First-principles data

formula & space group & system & functional & Np isomer shift relative to NpAl$_2$ [mm/s] \\
\hline
trigonal CsBaNpBr$_6$ & P$\bar{3}$1c & 237Np Mössbauer spectrum & DFT-r2SCAN & 29 \\
rhombohedral Eu$_6$NpO$_{12}$ & R$\bar{3}$ & 237Np Mössbauer spectrum & DFT-r2SCAN & -61 \\